DFT results

- monoclinic La2ScTiO6 (Pm, No. 6), cell parameters taken from La2LuScO6: DFT (PBEsol) average nearest-neighbor distance ⟨dNN⟩ 2.095 Å, average of the 5 shortest interatomic distances from the Ti site 2.002 Å
- orthorhombic ordered TiSi0.5Sn0.5 (Pmmm, No. 47), cell parameters taken from Ti2SiGe: DFT (PBEsol) average nearest-neighbor distance ⟨dNN⟩ 2.615 Å, average of the 12 shortest interatomic distances from the Sn site 2.774 Å
- AgCuIn (Imma), on the lattice of AgCuHg: DFT (PBEsol) average nearest-neighbor distance ⟨dNN⟩ 2.672 Å, average of the 16 shortest interatomic distances from the In site 3.106 Å
- vacancy-ordered double perovskite Cs2PbCl6, +2.25% [111] uniaxial strain, lateral dimensions fixed: DFT (PBE) average nearest-neighbor distance ⟨dNN⟩ 2.855 Å, minimum distance from Cl to its nearest neighbors 2.575 Å, longest Cl–neighbour distance in the first coordination sphere 2.575 Å
- orthorhombic ordered Hf0.5Ti0.5Si2 (Amm2, No. 38), +2.4% shear, axes [010] and [100]: DFT (PBE) average nearest-neighbor distance ⟨dNN⟩ 2.517 Å, minimum distance from Ti to its nearest neighbors 2.585 Å, longest Ti–neighbour distance in the first coordination sphere 2.803 Å
- HfNbC2 (P4/mmm), +1.6% biaxial strain in the (100) plane, other dimensions held: DFT (PBE) average nearest-neighbor distance ⟨dNN⟩ 2.300 Å, minimum distance from C to its nearest neighbors 2.300 Å, longest C–neighbour distance in the first coordination sphere 2.313 Å
- SnPbTe2, 2D sheet: DFT (PBEsol) average nearest-neighbor distance ⟨dNN⟩ 2.933 Å, thickness excluding van der Waals radii 3.209 Å, lattice parameter a 4.509 Å, average of the 3 shortest interatomic distances from the Pb site 3.118 Å
- GeSe, 2D sheet, uniaxially strained by +6% along a shortest lattice vector, transverse dimensions unchanged: DFT (PBEsol) average nearest-neighbor distance ⟨dNN⟩ 2.483 Å, thickness excluding van der Waals radii 2.590 Å, minimum distance from Se to its nearest neighbors 2.483 Å, longest Se–neighbour distance in the first coordination sphere 2.722 Å
- trigonal Sn3SSe2 (P-3m1, No. 164), cell parameters taken from Ge3SSe2: DFT (PBE) average nearest-neighbor distance ⟨dNN⟩ 2.775 Å, average of the 6 shortest interatomic distances from the Sn site 2.790 Å
- dhcp Al, +0.75% shear, axes [1-100] and [11-20]: DFT (PBE) average nearest-neighbor distance ⟨dNN⟩ 2.842 Å, minimum distance from Al to its nearest neighbors 2.842 Å, longest Al–neighbour distance in the first coordination sphere 2.872 Å
- CdI2, 2D sheet: DFT (PBEsol) average nearest-neighbor distance ⟨dNN⟩ 2.972 Å, thickness excluding van der Waals radii 3.408 Å, lattice parameter a 4.218 Å, average of the 6 shortest interatomic distances from the Cd site 2.972 Å
- 8H-ZnS (P63mc), +1% biaxial strain in the (10-10) plane, other dimensions held: DFT (PBEsol) average nearest-neighbor distance ⟨dNN⟩ 2.333 Å, minimum distance from S to its nearest neighbors 2.332 Å, longest S–neighbour distance in the first coordination sphere 2.342 Å